Computed values

Compound	Symmetry	System	Functional	Remark	Result
Li4MgGa2	R-3m	-	r²SCAN	-	average volume per atom 17.1 A^3/atom
Si2P2Se	Imm2	-	r2SCANh	-	computed minimum vertical gap between the valence and conduction bands 1.66 eV; density 3.09 g/cm3; energy above the lowest-energy combination of other phases 27 meV atom⁻¹
ErNi2P2	I4/mmm	-	r²SCAN	-	phonon-limited resistivity at 300 K along the most conductive direction (r2SCAN) 13.21 micro-ohm cm; r2SCAN electrical resistivity anisotropy ratio (max/min) 1.51; phonon-limited resistivity at 77 K from the Ziman formula (r2SCAN) 2.24 micro-ohm cm; phonon-limited (1/ρ)(dρ/dT) at T = 300 K from r2SCAN 0.381 % per K; τ_Drude (300 K, r2SCAN) 15.7 fs; plasma energy ħω_p (r2SCAN) 4.28 eV
Ag3As11	Cm	-	r²SCAN	-	computed electronic band gap 0.00 eV
CaY3O2N2	I4/mmm	-	r²SCAN	-	density 5.36 g/cm3; energy above the lowest-energy combination of other phases 51 meV atom⁻¹; cohesive energy Ec 6.28 eV/atom; DOS at the Fermi level 0.17 per eV per atom
CaGa2N2	P63/mmc	carriers: electrons	HSE06	-	HSE06 minimum same-k energy spacing from the lowest conduction band to the next near the conduction band minimum (up to 5 eV) 1.13 eV
AgMgBeAlTe4	I-4	(102) surface	r²SCAN	-	surface energy σ 0.37 J/m^2
K3Cu5Se5	C2221	-	r2SCAN+rVV10	-	average volume per atom 27.5 A^3/atom
BeBPS	Pmm2	-	HSE06	-	computed electronic band gap 1.22 eV
Hf3Mo	R-3m	-	r²SCAN	-	bulk modulus B 132 GPa
CuO	C2/c	-	r2SCAN+U	-	G 53 GPa; Young's modulus 140 GPa
BaLaScZrO6	Pc	-	r²SCAN	-	static εr 34.0
Re3Ru2OsB9	P3m1	-	r²SCAN	-	G 246 GPa; Young's modulus 596 GPa
Ni2RhIr2	Immm	(013) slab	r²SCAN	-	surface energy σ 2.45 J/m^2
Ir2Sb5As	C2/m	(100) slab	r²SCAN	-	surface energy σ 1.14 J/m^2
CdSn4Te5	P3m1	-	r²SCAN	-	ε∞ (r2SCAN) 23.11
ReRuB2	P-6m2	(11-22) slab	r²SCAN	-	surface energy σ 3.06 J/m^2
GaGeSi3As	P212121	(101) slab	r²SCAN	-	surface energy σ 1.17 J/m^2
Fe2TiSi	Fm-3m	temperature: 900, bands: hse06, carriers: holes, doping: 19	r2SCAN's bands fitted to HSE06's (with spin-orbit coupling)	-	input bandgap (HSE06+SOC) 1.93 eV
LaV3O9	P21/m	-	HSE06	-	computed electronic band gap 4.20 eV
Pt2TiO6	Pnn2	-	HSE06	-	computed minimum vertical gap between the valence and conduction bands 2.07 eV
CuGaSi2As4	I-4	(102) surface	r²SCAN	may be polar	surface energy σ 0.81 J/m^2
Cs4SnTe4	P-43n	-	r2SCAN+rVV10	-	net magnetic moment μ 0.00 μ_B/atom
Co3BeSi4	R-3m	-	r²SCAN	-	bulk modulus B 201 GPa
CaAu	Pm-3m	-	r2SCAN, for the best-conducting or the mean polarisation	above a zero of ε1 at 2.31 eV that is too damped to count	lowest plasmon energy ħω_p (highest-conductivity or averaged polarization) 10.83 eV
Rb2LiYCl6	Fm-3m	-	HSE06	-	computed minimum vertical gap between the valence and conduction bands 6.35 eV; computed band gap including spin-orbit coupling 6.31 eV
AcMgCdAl2	I-4m2	spin-orbit: if heavy	Ziman's formula (on r2SCAN's electron-phonon coupling, with PBEsol's spin-orbit correction)	-	temperature coefficient of the phonon-limited resistivity at 300 K (r2SCAN, with any spin-orbit correction) 0.367 % per K
Sr3PbHf4Ge4O20	P2	-	HSE06	-	computed band gap including spin-orbit coupling 5.01 eV
bismuth oxyselenide	I4/mmm	-	PBEsol, with HSE06's band energies	-	μp along the axis of maximum hole mobility, from full matrix elements 31 cm²/Vs; magnitude of the thermoelectric power α for hole doping of 10¹⁸ cm⁻³ within that model 600 μV K⁻¹; hole DOS effective mass from the HSE06 band structure 3.44 m_0; hole weighted mobility μw 130 cm²/Vs; ab-plane hole mobility μh for tetragonal, trigonal or hexagonal symmetry 31 cm²/Vs
Tc2GaAlSi2	C2	-	HSEsol, of the electrons alone, at long wavelengths	-	refractive index anisotropy (Δn) 0.840; RI 4.541
Cu5Al9TiS20	R-3m	-	r²SCAN	-	resistivity × mean free path (ρλ) 29.3 10⁻¹⁶ Ω m²; ρλ along the best axis 26.1 10⁻¹⁶ Ω m²; ρ × λ (worst-case axis) 38.5 10⁻¹⁶ Ω m²; transport spin polarization (negative if minority spins dominate) 0.00 %
K2ZrSb2Se6	C2/m	temperature: 600, bands: hse06, doping: 21	Boltzmann transport with scattering in proportion to the density of states (r2SCAN's bands fitted to HSE06's, with spin-orbit coupling)	-	S (n-type, 10²¹ cm⁻³, 600 K, 1/τ ∝ DOS) -113 μV K⁻¹; p-type Seebeck coefficient S (p = 10²¹ cm⁻³, T = 600 K, τ⁻¹ ∝ DOS) 53 μV K⁻¹